Calculations on tin substituting for indium (Sn(In)) (site 2 of 3) in In₃GaSbBi₃ (space group Pmm2) (16.7% Sn) with LDA yield an electronic density of states near the Fermi level (within about 0.4 eV) of 0.351 states/eV per atom.

With LDA, we obtain for a neutral chromium-site vacancy (V(Cr)) (next to 1 C) in Nb₂Cr₂CN (space group P2₁/m) (24-atom cell) an electronic density of states near the Fermi level (within about 0.4 eV) of 0.499 states/eV per atom.

With vdW-DF-cx, we obtain for As substituting for S in TaMoS2Se2 (space group P-6m2) (1 in 8) an electronic density of states near the Fermi level (within about 0.4 eV) of 0.401 states/eV per atom.

With GGA-PBE, we obtain for a neutral carbon-site vacancy (V(C)) in Zr₂CS MAX phase (space group P6₃/mmc) (32-atom cell) an electronic density of states near the Fermi level (within about 0.4 eV) of 0.343 states/eV per atom.

With WC, we obtain for Ti₂InC MAX phase an electronic density of states near the Fermi level (within about 0.4 eV) of 0.377 states/eV per atom.

With GGA-PBE, we obtain for Y₂TeSe (space group R-3m) an electronic density of states near the Fermi level (within about 0.4 eV) of 0.432 states/eV per atom.

Calculations on P substituting for S (site 4 of 4) in Mo3NbS8 (space group P-6m2) (12.5% P) with optB88-vdW (remark: doubtful) yield an electronic density of states near the Fermi level (within about 0.4 eV) of 0.381 states/eV per atom.

Calculations on a neutral C vacancy in rock-salt TiC (space group Fm-3m) (32-atom cell) with PW91 yield an electronic density of states near the Fermi level (within about 0.4 eV) of 0.233 states/eV per atom.

Calculations on selenium substituting for bismuth (Se(Bi)) (next to 3 Ga and 1 In) in InGaBi₂ (space group R3m) (12.5% Se) with LAK yield an electronic density of states near the Fermi level (within about 0.4 eV) of 0.167 states/eV per atom.

With LDA, we obtain for germanium substituting for silicon (Ge(Si)) (next to 1 C) in Si₇C (space group P-43m) (1 in 28) an electronic density of states near the Fermi level (within about 0.4 eV) of 0.079 states/eV per atom.

Calculations on bromine substituting for tellurium (Br(Te)) (next to 3 Sb) in InSbTe₃ (space group R3m) (4.76% Br) with PBE+D3(BJ) yield an electronic density of states near the Fermi level (within about 0.4 eV) of 0.268 states/eV per atom.

Calculations on nitrogen substituting for sulfur (N(S)) (next to 1 Mo and 2 Re) in MoReS₂Te₂ (space group Imm2) (25% N) with GGA-PBEsol (remark: doubtful: the average over energy may be far from the value at the Fermi level itself, and can even change the other way) yield an electronic density of states near the Fermi level (within about 0.4 eV) of 0.471 states/eV per atom.

With LDA, we obtain for TaNbN₂ (space group P-6m2) an electronic density of states near the Fermi level (within about 0.4 eV) of 0.193 states/eV per atom.

Calculations on molybdenum substituting for tungsten (Mo(W)) in NbWS₂Se₂ (space group P-6m2) (1 in 4) with PBE+D3(BJ) (remark: doubtful) yield an electronic density of states near the Fermi level (within about 0.4 eV) of 0.396 states/eV per atom.

Calculations on a neutral germanium-site vacancy (V(Ge)) in A15 Mo₃Ge (32-atom cell) with LDA yield an electronic density of states near the Fermi level (within about 0.4 eV) of 0.490 states/eV per atom.

Calculations on NbWHfTiO₈ (space group Pm) with r²SCAN yield an electronic density of states near the Fermi level (within about 0.4 eV) of 0.409 states/eV per atom and an enthalpy of mixing ΔH_mix from the Pm end members NbWTi₂O₈ and NbWHf₂O₈ of 6.751 meV per atom.

Calculations on NbMoTe4 (space group P-6m2) with rVV10 yield an electronic density of states near the Fermi level (within about 0.4 eV) of 0.474 states/eV per atom.

With vdW-DF2, we obtain for sulfur substituting for selenium (S(Se)) (next to 3 W) in TaWSe₄ (space group P-6m2) (1 in 16) an electronic density of states near the Fermi level (within about 0.4 eV) of 0.369 states/eV per atom.

With PW91, we obtain for Hf5Si3 (space group P63/mcm) an electronic density of states near the Fermi level (within about 0.4 eV) of 0.490 states/eV per atom.

Calculations on Ta₂ZrN₃ (space group P-6m2) with GGA-PBE yield an electronic density of states near the Fermi level (within about 0.4 eV) of 0.369 states/eV per atom.

With r²SCAN, we obtain for zinc substituting for aluminum (Zn(Al)) (10-fold site) in alpha-La₃Al₁₁ (9.09% Zn) an electronic density of states near the Fermi level (within about 0.4 eV) of 0.299 states/eV per atom.

With r²SCAN, we obtain for Li3Ag (space group P63/mmc) an electronic density of states near the Fermi level (within about 0.4 eV) of 0.339 states/eV per atom.

With GGA-PBE, we obtain for lead substituting for zirconium (Pb(Zr)) in HfZrN₂ (space group P4/mmm) (under +1% of biaxial strain in the (001) plane, 25% Pb) an electronic density of states near the Fermi level (within about 0.4 eV) of 0.295 states/eV per atom.

With r²SCAN, we obtain for rutile-type RhO₂ an electronic density of states near the Fermi level (within about 0.4 eV) of 0.566 states/eV per atom.